First-principles data

| Compound | System | Method | Remark | Result |
|---|---|---|---|---|
| amorphous indium zinc oxide with an atomic In:Zn ratio of 2:1 | In atom (bonded to 5 O at 2.04 to 2.18 Å), defect-free, quenched sample 5 | r2SCAN | such values missed their lab check, which had only other elements; a learned potential made the glass; the sign means little, as η is near 1 | ¹¹⁵In NQCC (C_Q) 185 MHz; quadrupolar asymmetry 0.92 |
| amorphous indium zinc oxide with an atomic In:Zn ratio of 5:1 | In atom (bonded to 6 O at 2.07 to 2.63 Å), defect-free, quenched sample 4 | HSE06 on r2SCAN geometries | such values missed their lab check, which had only other elements; a learned potential made the glass | ¹¹⁵In NQCC (C_Q) -339 MHz |
| amorphous In-Ga-Zn oxide (In:Ga:Zn = 2:1:3) | In atom (bonded to 6 O; 2.48 Å from the defect) at interstitial H (charge +1; as a hydroxyl; nearest metals In at 2.5 Å, Zn at 2.6 Å, In at 2.6 Å, Zn at 2.7 Å and Zn at 2.8 Å) | HSE06 on r2SCAN geometries | such values missed their lab check, which had only other elements; a learned potential made the glass | ¹¹⁵In NQCC (C_Q) -169 MHz |
| amorphous indium gallium oxide with an atomic In:Ga ratio of 3:1 | In atom (bonded to 6 O; 2.51 Å from the defect) at interstitial H (charge -1; as a hydroxyl; nearest metals In at 2.5 Å, In at 2.5 Å, In at 2.6 Å, In at 2.8 Å and In at 3.2 Å) | r2SCAN | such values missed their lab check, which had only other elements; a learned potential made the glass; metals trap two of the electrons, and in HSE06 such forms are almost never as stable as charge +1; includes a lasting rearrangement of the glass | ¹¹⁵In NQCC (C_Q) 158 MHz; quadrupolar asymmetry 0.63 |
| amorphous In-Ga-Zn oxide (In:Ga:Zn = 1:3:6) | In atom (bonded to 4 O at 2.01 to 2.11 Å), defect-free, quenched sample 7 | HSE06 on r2SCAN geometries | such values missed their lab check, which had only other elements; a learned potential made the glass | ¹¹⁵In NQCC (C_Q) -290 MHz |
| amorphous In-Ga-Zn oxide (In:Ga:Zn = 3:2:1) | In atom (bonded to 5 O; to 6 O without the defect; 2.77 Å from the defect) at an O vacancy holding two H (charge 0; as two H on metals; the missing O was bonded to 2 In, 1 Ga and 1 Zn; nearest metals Zn at 1.7 Å, Ga at 2.0 Å, In at 2.8 Å, In at 2.8 Å and In at 3.2 Å) | r2SCAN | such values missed their lab check, which had only other elements; a learned potential made the glass; includes a lasting rearrangement of the glass; the sign means little, as η is near 1 | ¹¹⁵In NQCC (C_Q) 202 MHz; quadrupolar asymmetry 0.92 |
| amorphous mixed oxide of indium, gallium and zinc in the atomic proportions 5:1:6 | In atom (bonded to 6 O; to 5 O without the defect; 3.69 Å from the defect) at an O vacancy with one H 3.2 Å away (charge -1; as H on metal; the missing O was bonded to 1 In, 1 Ga and 1 Zn; the metals nearest to the vacant site are In at 1.7 Å, In at 2.0 Å, In at 2.3 Å, Zn at 2.3 Å and Zn at 3.7 Å) | LAK on r2SCAN geometries | such values missed their lab check, which had only other elements; a learned potential made the glass; the structure isn't a minimum in HSE06; metals trap two of the electrons, and in HSE06 such forms are almost never as stable as charge +1 | ¹¹⁵In NQCC (C_Q) -141 MHz |
| InGaZnO4 in the amorphous phase | In atom (bonded to 5 O; 3.90 Å from the defect) at an O vacancy holding two H (charge 0; as one H on metal and a hydroxyl; the missing O was bonded to 3 In; nearest metals In at 2.0 Å, In at 2.2 Å, In at 2.3 Å, Zn at 3.0 Å and In at 3.2 Å) | LAK on r2SCAN geometries | such values missed their lab check, which had only other elements; a learned potential made the glass; includes a lasting rearrangement of the glass; the sign means little, as η is near 1 | ¹¹⁵In NQCC (C_Q) 267 MHz |
| amorphous mixed oxide of indium, gallium and zinc in the atomic proportions 3:1:1 | In atom (bonded to 5 O; 3.46 Å from the defect) at interstitial H (charge -1; as H on metal; nearest metals In at 1.8 Å, In at 1.9 Å, In at 3.1 Å, In at 3.3 Å and Ga at 3.4 Å) | r2SCAN | such values missed their lab check, which had only other elements; a learned potential made the glass; usually not the lowest form at this charge | ¹¹⁵In NQCC (C_Q) 113 MHz; quadrupolar asymmetry 0.42 |
| amorphous indium gallium oxide with an atomic In:Ga ratio of 1:1 | In atom (with a share of the trapped electrons; neighbours O at 2.09, 2.14 and 2.15 Å; nearest metal Ga at 2.60 Å; 1.66 Å from the defect) at an O vacancy with one H 2.1 Å away (charge -1; as H on metal; the missing O was bonded to 3 Ga; the metals nearest to the vacant site are Ga at 1.7 Å, In at 1.7 Å, Ga at 2.7 Å, Ga at 3.3 Å and Ga at 3.4 Å) | r2SCAN | such values missed their lab check, which had only other elements; a learned potential made the glass; metals trap two of the electrons, and in HSE06 such forms are almost never as stable as charge +1; includes a lasting rearrangement of the glass | ¹¹⁵In NQCC (C_Q) 220 MHz; quadrupolar asymmetry 0.56 |
| amorphous indium zinc oxide with an atomic In:Zn ratio of 1:1 | In atom (neighbours O at 2.12, 2.25, 2.26, 2.30 and 2.33 Å; H at 1.79 Å; nearest metal In at 3.15 Å; 1.79 Å from the defect) at interstitial H (charge -1; as H on metal; nearest metals In at 1.8 Å, Zn at 2.6 Å, In at 3.1 Å, Zn at 3.1 Å and Zn at 3.1 Å) | LAK on r2SCAN geometries | such values missed their lab check, which had only other elements; a learned potential made the glass; usually not the lowest form at this charge | ¹¹⁵In NQCC (C_Q) 321 MHz; quadrupolar asymmetry 0.71 |
| amorphous mixed oxide of indium, gallium and zinc in the atomic proportions 4:1:1 | In atom (bonded to 5 O; to 6 O without the defect; 4.00 Å from the defect) at an O vacancy (charge 0; the missing O was bonded to 2 In, 1 Ga and 1 Zn; nearest metals Zn at 1.7 Å, Ga at 2.0 Å, In at 2.4 Å, In at 2.6 Å and Ga at 3.2 Å) | r2SCAN | such values missed their lab check, which had only other elements; a learned potential made the glass | ¹¹⁵In NQCC (C_Q) 231 MHz; quadrupolar asymmetry 0.65 |
| amorphous indium gallium oxide with an atomic In:Ga ratio of 2:1 | In atom (bonded to 5 O at 2.06 to 2.24 Å) (the lower in coupling of 2 such), defect-free, quenched sample 4 | r2SCAN | such values missed their lab check, which had only other elements; a learned potential made the glass | ¹¹⁵In NQCC (C_Q) -195 MHz; quadrupolar asymmetry 0.40 |
| amorphous In-Ga-Zn oxide (In:Ga:Zn = 10:1:1) | In atom (bonded to 5 O; 3.40 Å from the defect) at an O vacancy with one H 2.6 Å away (charge -1; as H on metal; the missing O was bonded to 3 In; the metals nearest to the vacant site are In at 1.9 Å, In at 2.2 Å, In at 2.3 Å, In at 2.9 Å and Zn at 3.2 Å) | LAK on r2SCAN geometries | such values missed their lab check, which had only other elements; a learned potential made the glass; it may ionize in a larger cell; metals trap two of the electrons, and in HSE06 such forms are almost never as stable as charge +1 | ¹¹⁵In NQCC (C_Q) 178 MHz |
| amorphous indium gallium oxide with an atomic In:Ga ratio of 1:2 | In atom (neighbours O at 2.04, 2.07, 2.14, 2.18 and 2.38 Å; nearest metal Ga at 2.91 Å; 3.25 Å from the defect) at an O vacancy (charge +2; the missing O was bonded to 1 In and 2 Ga; nearest metals Ga at 2.1 Å, Ga at 2.4 Å, Ga at 2.8 Å, In at 3.2 Å and Ga at 3.4 Å) | r2SCAN | such values missed their lab check, which had only other elements; a learned potential made the glass; includes a lasting rearrangement of the glass | ¹¹⁵In NQCC (C_Q) 427 MHz; quadrupolar asymmetry 0.62 |
| amorphous In2O3 | In atom (bonded to 6 O; 3.29 Å from the defect) at interstitial H (charge -1; as H on metal; nearest metals In at 1.9 Å, In at 2.1 Å, In at 2.9 Å, In at 3.3 Å and In at 3.4 Å) | LAK on r2SCAN geometries | such values missed their lab check, which had only other elements; a learned potential made the glass; usually not the lowest form at this charge | ¹¹⁵In NQCC (C_Q) -174 MHz |
| amorphous mixed oxide of indium, gallium and zinc in the atomic proportions 2:1:2 | In atom (bonded to 4 O; 3.36 Å from the defect) at interstitial H (charge -1; as a hydroxyl; nearest metals Zn at 2.5 Å, In at 2.8 Å, In at 3.0 Å, In at 3.1 Å and Zn at 3.2 Å) | LAK on r2SCAN geometries | such values missed their lab check, which had only other elements; a learned potential made the glass; metals trap two of the electrons, and in HSE06 such forms are almost never as stable as charge +1 | ¹¹⁵In NQCC (C_Q) 224 MHz |